When Sc6Sn2O [Fm-3m] is calculated with DFT-r2SCAN, the mean Bader basin volume V_Bader of Sc is 14.4 Å^3, the mean Bader basin volume V_Bader of Sn is 39.5 Å^3 and the mean Bader basin volume V_Bader of O is 12.7 Å^3.
We ran DFT-r2SCAN on TaCo intermetallic [Pnma, no. 62] and found that its mean Bader basin volume V_Bader of Ta is 14.2 Å^3 and its mean Bader basin volume V_Bader of Co is 14.2 Å^3.
When HfTaIr2 intermetallic [P4/mmm, no. 123] is calculated with DFT-r2SCAN, the mean Bader basin volume V_Bader of Hf is 12.4 Å^3, the mean Bader basin volume V_Bader of Ta is 12.7 Å^3 and the mean Bader basin volume V_Bader of Ir is 20.5 Å^3.
When CrPd12Zn3 intermetallic [P4/mmm, no. 123] is calculated with DFT-r2SCAN, the mean Bader basin volume V_Bader of Cr is 10.6 Å^3, the mean Bader basin volume V_Bader of Pd is 15.7 Å^3 and the mean Bader basin volume V_Bader of Zn is 11.2 Å^3.
When Sc5HfAl3 intermetallic [P63/mcm, no. 193] is calculated with DFT-r2SCAN, the mean Bader basin volume V_Bader of Sc is 13.6 Å^3, the mean Bader basin volume V_Bader of Hf is 22.0 Å^3 and the mean Bader basin volume V_Bader of Al is 32.7 Å^3.
When MnFePtAl intermetallic [F-43m, no. 216] is calculated with DFT-r2SCAN, the mean Bader basin volume V_Bader of Mn is 10.5 Å^3, the mean Bader basin volume V_Bader of Fe is 13.7 Å^3, the mean Bader basin volume V_Bader of Pt is 24.3 Å^3 and the mean Bader basin volume V_Bader of Al is 6.1 Å^3.
We ran r2SCAN+rVV10 on C4H12Br4PtS2 [P21/c, no. 14] and found that its mean Bader basin volume V_Bader of Pt is 16.2 Å^3, its mean Bader basin volume V_Bader of C is 10.4 Å^3, its mean Bader basin volume V_Bader of H is 6.1 Å^3, its mean Bader basin volume V_Bader of S is 18.3 Å^3 and its mean Bader basin volume V_Bader of Br is 35.9 Å^3.
We ran DFT-r2SCAN on Zr4ZnAlN2 (zirconium zinc aluminum nitride) [P-6m2, no. 187] and found that its mean Bader basin volume V_Bader of Zr is 14.6 Å^3, its mean Bader basin volume V_Bader of Zn is 23.3 Å^3, its mean Bader basin volume V_Bader of Al is 24.1 Å^3 and its mean Bader basin volume V_Bader of N is 12.4 Å^3.
We ran DFT-r2SCAN on K2RhH2F8 [P21/c, no. 14] and found that its mean Bader basin volume V_Bader of K is 19.2 Å^3, its mean Bader basin volume V_Bader of Rh is 10.5 Å^3, its mean Bader basin volume V_Bader of H is 1.0 Å^3 and its mean Bader basin volume V_Bader of F is 16.1 Å^3.
We ran DFT-r2SCAN on Sc4Ir5Zn intermetallic [P4/mmm, no. 123] and found that its mean Bader basin volume V_Bader of Sc is 9.3 Å^3, its mean Bader basin volume V_Bader of Ir is 22.3 Å^3 and its mean Bader basin volume V_Bader of Zn is 10.4 Å^3.
We ran DFT-r2SCAN on Hf4Mn3Ru intermetallic [P4/mmm, no. 123] and found that its mean Bader basin volume V_Bader of Hf is 14.4 Å^3, its mean Bader basin volume V_Bader of Mn is 17.6 Å^3 and its mean Bader basin volume V_Bader of Ru is 21.2 Å^3.
When SrAu2Si2 (strontium gold silicide) [P4/nmm, no. 129] is calculated with DFT-r2SCAN, the mean Bader basin volume V_Bader of Sr is 17.8 Å^3, the mean Bader basin volume V_Bader of Au is 24.7 Å^3 and the mean Bader basin volume V_Bader of Si is 16.3 Å^3.
When TaCrCo intermetallic [Amm2, no. 38] is calculated with DFT-r2SCAN, the mean Bader basin volume V_Bader of Ta is 14.9 Å^3, the mean Bader basin volume V_Bader of Cr is 11.8 Å^3 and the mean Bader basin volume V_Bader of Co is 12.9 Å^3.
When CaZnGa [P63/mmc] is calculated with DFT-r2SCAN, the mean Bader basin volume V_Bader of Ca is 14.1 Å^3, the mean Bader basin volume V_Bader of Zn is 22.7 Å^3 and the mean Bader basin volume V_Bader of Ga is 26.5 Å^3.
We ran r2SCAN+rVV10 on Hf3NbSe8 (hafnium niobium selenide) [R-3m, no. 166] and found that its mean Bader basin volume V_Bader of Hf is 13.0 Å^3, its mean Bader basin volume V_Bader of Nb is 13.7 Å^3 and its mean Bader basin volume V_Bader of Se is 31.0 Å^3.
When RuIn4 intermetallic [Im-3m, no. 229] is calculated with DFT-r2SCAN, the mean Bader basin volume V_Bader of Ru is 20.3 Å^3 and the mean Bader basin volume V_Bader of In is 24.9 Å^3.